Computed values

Within r2SCAN+rVV10, H2 adsorbed on Si(110), with one H on each top Si atom (coverage 0.80 per nm², intact) is found to have an E_def(surface) of 0.00 eV, an adsorbate strain energy (distortion/interaction analysis) of 0.00 eV, an interaction energy between the deformed adsorbate and the deformed surface of -0.03 eV, an adsorption energy contribution from nonlocal vdW correlation of -0.02 eV, an adsorption ΔZPE of 0.02 eV and a highest harmonic wavenumber of the adsorbate of 4407 cm-1.
MeOH adsorbed on bare α-Al2O3(1-102) (non-dissociative adsorption, θ = 0.82 nm⁻²) was studied in r2SCAN+rVV10, where its E_def(surface) equals 0.40 eV, its adsorbate strain energy (distortion/interaction analysis) equals 0.13 eV, its interaction energy between the deformed adsorbate and the deformed surface equals -2.33 eV, its adsorption energy contribution from nonlocal vdW correlation equals -0.21 eV, its adsorption ΔZPE equals 0.07 eV and its highest harmonic wavenumber of the adsorbate equals 3137 cm-1.
EtOH adsorbed on bare 4H-SiC(11-20) (non-dissociative adsorption, θ = 0.93 nm⁻²) was studied in r2SCAN+rVV10 (remark: at best metastable, as a reacted form is lower in r2SCAN+rVV10), where its E_def(surface) equals 0.29 eV, its adsorbate strain energy (distortion/interaction analysis) equals 0.18 eV, its interaction energy between the deformed adsorbate and the deformed surface equals -2.32 eV and its adsorption energy contribution from nonlocal vdW correlation equals -0.27 eV.
Within r2SCAN+rVV10, HBr adsorbed on hydroxylated MgO(111), with 13.1 bridging OH per nm² (coverage 1.09 per nm², intact) (remark: at best metastable, as a reacted form is lower in r2SCAN+rVV10) is found to have an E_def(surface) of 0.02 eV, an adsorbate strain energy (distortion/interaction analysis) of 0.00 eV, an interaction energy between the deformed adsorbate and the deformed surface of -0.22 eV, an adsorption energy contribution from nonlocal vdW correlation of -0.11 eV, an adsorption ΔZPE of 0.03 eV and a highest harmonic wavenumber of the adsorbate of 2596 cm-1.
Within r2SCAN+rVV10, Hf(NMe2)4 adsorbed on Ge(100)-(2×1), with one SH and one H on each dimer, and every SH on the same side of the row (coverage 0.78 per nm², intact) (remark: at best metastable, as a reacted form is lower in r2SCAN+rVV10) is found to have an E_def(surface) of 0.02 eV, an adsorbate strain energy (distortion/interaction analysis) of 0.03 eV, an interaction energy between the deformed adsorbate and the deformed surface of -0.82 eV and an adsorption energy contribution from nonlocal vdW correlation of -0.57 eV.
Within r2SCAN+rVV10, aniline adsorbed on hydroxylated tetragonal SrTiO3(001), SrO-ended, with 3.3 OH that bridge two Sr and 3.3 lattice OH per nm² (non-dissociative adsorption, θ = 0.83 nm⁻²) (remark: the real surface's reconstruction is left out; the surface is metastable, as it has a lower form; a bond of the surface opens) is found to have an E_def(surface) of 0.35 eV, an adsorbate strain energy (distortion/interaction analysis) of 0.07 eV, an interaction energy between the deformed adsorbate and the deformed surface of -1.55 eV and an adsorption energy contribution from nonlocal vdW correlation of -0.48 eV.
Within r2SCAN+rVV10, EtOH adsorbed on AlN(10-10), with one F on each top Al and one H on each top N (non-dissociative adsorption, θ = 1.08 nm⁻²) is found to have an E_def(surface) of 0.09 eV, an adsorbate strain energy (distortion/interaction analysis) of 0.02 eV, an interaction energy between the deformed adsorbate and the deformed surface of -0.97 eV and an adsorption energy contribution from nonlocal vdW correlation of -0.22 eV.
WCl5 adsorption on fluorinated β-Ga2O3(010) (2.9 F_t and 8.7 F_br per nm²) (non-dissociative adsorption, θ = 0.73 nm⁻²) was studied in r2SCAN+rVV10 (remark: the surface is metastable, as it has a lower form; at best metastable, as a reacted form is lower in r2SCAN+rVV10; a bond of the surface opens), where its E_def(surface) equals 5.20 eV, its adsorbate strain energy (distortion/interaction analysis) equals 2.32 eV, its interaction energy between the deformed adsorbate and the deformed surface equals -9.82 eV, its adsorption energy contribution from nonlocal vdW correlation equals -0.54 eV, its adsorption ΔZPE equals 0.04 eV and its highest harmonic wavenumber of the adsorbate equals 401 cm-1.
Within r2SCAN+rVV10, EtSH adsorbed on α-cristobalite SiO2(101) with 4.9 NH2 per nm² (non-dissociative adsorption, θ = 0.61 nm⁻²) (remark: the surface is metastable, as it has a lower form) is found to have an E_def(surface) of 0.04 eV, an adsorbate strain energy (distortion/interaction analysis) of 0.00 eV, an interaction energy between the deformed adsorbate and the deformed surface of -0.59 eV and an adsorption energy contribution from nonlocal vdW correlation of -0.24 eV.
Within r2SCAN+rVV10, F2 on an aminated monoclinic HfO2(001) slab with 3.8 bridging NH2 and 3.8 bridging OH per nm² (non-dissociative adsorption, θ = 0.95 nm⁻²) (remark: the surface is metastable, as it has a lower form; at best metastable, as a reacted form is lower in r2SCAN+rVV10) is found to have an E_def(surface) of 0.06 eV, an adsorbate strain energy (distortion/interaction analysis) of 0.30 eV, an interaction energy between the deformed adsorbate and the deformed surface of -0.76 eV, an adsorption energy contribution from nonlocal vdW correlation of -0.08 eV, an adsorption ΔZPE of 0.01 eV and a highest harmonic wavenumber of the adsorbate of 604 cm-1.
Within r2SCAN+rVV10, MoF6 adsorbed on bare wurtzite-phase ZnO(10-10) (non-dissociative adsorption, θ = 0.75 nm⁻²) (remark: at best metastable, as a reacted form is lower in r2SCAN+rVV10; a bond of the surface opens) is found to have an E_def(surface) of 2.87 eV, an adsorbate strain energy (distortion/interaction analysis) of 3.86 eV, an interaction energy between the deformed adsorbate and the deformed surface of -9.07 eV and an adsorption energy contribution from nonlocal vdW correlation of -0.42 eV.
Within r2SCAN+rVV10, SF6 on C-type (bixbyite) In2O3(111) after fluorination to 3.4 bridging F per square nanometre (non-dissociative adsorption, θ = 0.56 nm⁻²) is found to have an E_def(surface) of 0.00 eV, an adsorbate strain energy (distortion/interaction analysis) of 0.02 eV, an interaction energy between the deformed adsorbate and the deformed surface of -0.49 eV and an adsorption energy contribution from nonlocal vdW correlation of -0.28 eV.
Within r2SCAN+rVV10, SiH2(NEt2)2 adsorbed on fluorinated rutile TiO2(110), with 5.2 terminal F and 5.2 bridging F per nm² (non-dissociative adsorption, θ = 0.65 nm⁻²) (remark: the gap nearly closes, so it's sensitive to the cell and method; the surface is metastable, as it has a lower form; at best metastable, as a reacted form is lower in r2SCAN+rVV10) is found to have an E_def(surface) of 0.26 eV, an adsorbate strain energy (distortion/interaction analysis) of 0.17 eV, an interaction energy between the deformed adsorbate and the deformed surface of -1.75 eV and an adsorption energy contribution from nonlocal vdW correlation of -0.61 eV.
Within r2SCAN+rVV10, SiMe3(NMe2) adsorbed on GaN(10-10), with one OH on each top Ga and one H on each top N (coverage 1.01 per nm², intact) is found to have an E_def(surface) of 0.13 eV, an adsorbate strain energy (distortion/interaction analysis) of 0.03 eV, an interaction energy between the deformed adsorbate and the deformed surface of -0.96 eV and an adsorption energy contribution from nonlocal vdW correlation of -0.43 eV.